First-principles data

a-SiO2 (4.1 OH/nm²), reaction O-H* + Hf(NEtMe)4 → O-Hf(NEtMe)3* + HNEtMe (Hf(NEtMe)4 = tetrakis(ethylmethylamido)hafnium) at a full inhibitor layer of butylphosphonic acid (bound by BuPO3H2 + OH* → PC4H10O3* + H2O; 3.4 per nm²), 1.45 nm² supercell by ωB97M-V//r2SCAN+rVV10 (remark: not checked against measurements; from a constrained structure, not a true saddle; one patch of a glass that a learned potential made; the slab has a lower form) => apparent activation energy relative to the separated reactants 3.68 eV, E_TS − E_IS, with the adsorbed state as initial state (IS) 4.80 eV
zinc-blende GaAs [F-43m], Sc on Ga's site, with the pure elements as reservoirs by r2SCAN with HSE06 band edges (remark: not checked against measurements) => midgap formation energy -0.63 eV, favoured charge state with the Fermi energy at the middle of the band gap 0.00 e
2H-WS2, Ni_W center by r2SCAN+rVV10 with HSE06 band edges (remark: this method missed its lab check) => upper limit of the stable charge-state range 0.00 e
polar Pca2₁ ZrO2 containing Al on 6.25% of cation sites together with compensating O-site vacancies on 1.56% of O sites, film orientation (111), biaxial strain +2%, alloy model: one Zr30Al2O63 SQS, domain state: single, tensor axes: 1 = long axis, 3 = P direction from the fluorite reference by r2SCAN+rVV10 (remark: not checked against measurements; the polar phase is strongly distorted) => elastic modulus C44 67 GPa, elastic modulus C55 6 GPa, elastic modulus C66 73 GPa
third intermediate in the aqueous cleavage of the Ti-O bond of Ti(OH)2F-OTi(OH)3 (a cluster model of TiO2) by H2O2 (keeping its O-O bond), 3 further explicit waters, etchant at 1 mol/L, a path on which the metal first binds the new group; at this point: with the bond whole and a new group other than water on the metal by ωB97M-V/SMD//B3LYP-D4 => Wiberg bond index of the Ti–O bond to the leaving group 0.82, central Ti atomic charge (IAO) 1.50 e, charge of the departing O atom in the intrinsic atomic orbital basis -0.73 e
homogeneous gas reaction in which SiCl(CH3)3 and Al(CH3)3 swap ligands to yield Si(CH3)4 and Al(CH3)2Cl by transition-state theory with Eckart tunneling on ωB97M-V//ωB97X-D3(BJ) (remark: not checked against measurements) => log₁₀ of the rate coefficient in cm³ molecule⁻¹ s⁻¹ at 100 °C in the high-pressure limit -28.6, log₁₀ of the rate coefficient in cm³ molecule⁻¹ s⁻¹ at 200 °C in the high-pressure limit -25.8, log₁₀ of the rate coefficient in cm³ molecule⁻¹ s⁻¹ at 300 °C in the high-pressure limit -24.0, log₁₀ of the rate coefficient in cm³ molecule⁻¹ s⁻¹ at 400 °C in the high-pressure limit -22.6
Os [P6_3/mmc, #194], freestanding 1.51 nm thick membrane with (0001) surface orientation, made, 7-atomic-layer-thick film by PBEsol on rescaled r2SCAN geometries (remark: this method missed its lab check on elements' work functions) => work function 5.45 eV
amorphous oxide of In and Ga in the atomic ratio 2:1, O atom (bonded to 2 In and 1 Ga; 2.63 Å from the defect) at interstitial H (charge -1; as H on metal; nearest metals Ga at 1.5 Å, Ga at 2.6 Å, Ga at 2.9 Å, In at 2.9 Å and In at 3.3 Å) by HSE06 on r2SCAN geometries (remark: such values missed their lab check; a learned potential made the glass; usually not the lowest form at this charge; includes a lasting rearrangement of the glass) => NQCC C_Q for ¹⁷O 3.39 MHz
gas-phase reaction WF2 → WF + F by PBE0-D3(BJ) (remark: spin-orbit coupling is treated only roughly; a ground state's spin is unsure) => enthalpy of bond dissociation at 298 K 557.1 kJ mol⁻¹, reaction entropy at 298 K and 1 bar 143 J/(mol K)
a-InGaZnO4 (6.9 OH/nm²), N atom (in C8H25N4Zr; bonded to 2 C and Zr; one of 2 alike) of reacted Zr(NMe2)4 (turned into C8H25N4Zr (with H from the slab, on Ga and O)), areal coverage of 0.86 per square nanometer by r2SCAN on r2SCAN+rVV10 geometries (remark: one small patch, and a learned potential made the glass; the surface is metastable, as it has a lower form; other products may be lower) => atoms-in-molecules (AIM) charge on N in the ground state -1.28 e, Bader charge on N in the core-hole state, including the charge of the hole -1.20 e, ΔN_Bader of the adsorbate (core-hole state minus ground state, overestimates charge transfer) 0.19, spread of initial-state N 1s binding-energy shifts over like sites (maximum minus minimum) 0.06 eV
near-interface O vacancy in a-Al2O3/β-Ga2O3(-201), d = 1.0 Å from interface 2 into a-Al2O3, local coordination 3 × Al by DFT-HSE06 (remark: one site in one model; a metastable level; this method missed its lab check) => (+1/0) charge transition level above the VBM of β-Ga2O3 4.03 eV, transition level below conduction band of β-Ga2O3 (+1/0) 0.16 eV, ε(+1/0) − E_VBM, a-Al2O3 3.32 eV, conduction band minimum of amorphous Al2O3 minus the (+1/0) charge transition level 2.12 eV
bare Ru(0001) surface, reaction [C5H6O2]H* + Hf(NMe2)4 → [C5H6O2]Hf(NMe2)3* + HNMe2 (Hf(NMe2)4 = tetrakis(dimethylamido)hafnium) at a full inhibitor layer of acetylacetone (enol) (bound by Hacac → C5H7O2* + ½ H2; 2.5 per nm²), less one molecule per cell,, A = 1.57 nm², P = 10 Pa by transition-state theory on rev-vdW-DF2//r2SCAN+rVV10 (remark: not checked against measurements; a higher saddle may lie on the way; an unconfirmed saddle; the separated products may be too high; with estimated vibrations) => log10(net TOF / s⁻¹) at 150 °C, without competing reactions 1.1, log10(net TOF / s⁻¹) at 250 °C, without competing reactions -0.4, log10(net TOF / s⁻¹) at 350 °C, without competing reactions -1.4
gas-phase reaction Ge(NHMe)4 → Ge(NHMe)3 + NHMe by ωB97M(2)//PBE0-D3(BJ) (remark: not checked against measurements) => enthalpy of bond dissociation at 298 K 343.3 kJ mol⁻¹
gaseous Fe(Me-amd)3, Me-amd: N,N'-dimethylacetamidinato by r2SCAN-D4//PBE0-D3(BJ) (remark: a ground state's spin is unsure) => energy of the doublet relative to the sextet -9.9 kJ/mol, energy of the quartet relative to the sextet 35.9 kJ/mol
zinc-blende InAs [F-43m, #216], Sn_As center, 1×10²⁰ cm⁻³ of defects in the -1 charge state, neglecting phonon-carrier scattering by PBEsol (partly with r2SCAN force constants) + T-matrix and Boltzmann transport (remark: the same calculation in r2SCAN missed its lab check on dopants that give free carriers; the defect's scattering is probably a little low; the host's gap nearly or wholly closes in this functional) => reduction in lattice thermal conductivity at room temperature 30 %, increase in inverse thermal conductivity at room temperature 21 m K/kW
fluorine at the Σ5 (210)[001] symmetric tilt grain boundary in fcc copper, energetically preferred site, 0.86 nm² of boundary area per solute atom by DFT-r2SCAN => minimum F-Cu distance from the solute 1.98 Å, QTAIM charge of the F solute -0.77 e, fluorine solute atomic volume from Voronoi analysis 12.3 Å³
gaseous SbHMe2, name: hydridodimethylantimony by r2SCAN-D4//ωB97X-D3(BJ) (remark: not checked against measurements) => vertical ionisation energy (VIE) 8.66 eV, first adiabatic ionization energy 8.18 eV
pristine amorphous HfO2 surface, etch step Cl2(g) → Cl (on 1 Hf and 1 O) + Cl (on 1 Hf) (Cl2 breaking its Cl-Cl bond), 1.19 nm² surface cell by r2SCAN+rVV10 (remark: not checked against measurements; one patch of a glass that a learned potential made) => initial-state adsorption energy E_ads (negative values indicate binding) -0.83 eV, E(product) − E(separated reactants) -1.59 eV
wurtzite AlN [P6_3mc, #186], H_i–Ga_Al center, charge -1, atom: N with 3 Al at 1.85 to 1.92 Å and 1 Ga at 1.94 Å, 1.9 Å from the defect by PBEsol ΔSCF on r2SCAN geometries (remark: such values missed their lab check) => N 1s core-level shift relative to the perfect crystal -0.56 eV
wurtzite AlN with Zn on 8.33% of the cation sites and Zr on 8.33% of the cation sites, (0001) film at 0% biaxial strain, one quasi-random Al40Zn4Zr4N48 cell by r2SCAN+rVV10 => cell volume divided by the number of cation sites 21.74 Å³, c/a axial ratio 1.584, average internal cell parameter u, in units of c 0.3852, σ_∥ (mean in-plane stress, tensile positive) 0.0 GPa
rutile TiO2 with 1 La for Ti and 1 Ta for Ti in 8 formula units, lowest arrangement found, stress-free, space group P1, the ideal rutile cell's axes a ≤ b by r2SCAN+rVV10 (remark: not checked against measurements; the rutile cell is partly reconstructed) => lattice parameter along the a axis 4.881 Å, b-axis length 4.895 Å, lattice constant c 3.067 Å, formula unit volume V_fu 36.35 Å³, maximum angular distortion of the unit cell from 90° 7.2 deg
Si(100) 2×1 with both atoms of every dimer bearing one H, etch step (*Si)2(*SiH)SiH + H(g) → (*Si)2SiH2 + *SiH• (H• breaking the Si-Si dimer bond), 1.18 nm² surface cell by rev-vdW-DF2//r2SCAN+rVV10 (remark: not checked against measurements) => E(product) − E(separated reactants) -1.36 eV
reaction TaH(Cp)* → Ta(Cp)* + H* on N-terminated ε-TaN(10-11) by r2SCAN+rVV10//rev-vdW-DF2 (remark: this method puts whole depositions too far uphill) => ΔE_r (each adsorbed species calculated separately) -0.06 eV
Ge(100) 2×1 with both atoms of every dimer bearing one Cl, etch step (*Ge)2GeCl2 + Cl(g) → (*Ge)GeCl3 + *Ge• (Cl• breaking the Ge-Ge back bond; once the site has reacted with 1 Cl2), 1.28 nm² surface cell by RPBE//r2SCAN+rVV10 (remark: not checked against measurements; includes the strain of a crowded layer; without the halogen atom's spin-orbit coupling) => initial-state adsorption energy E_ads (negative values indicate binding) -0.13 eV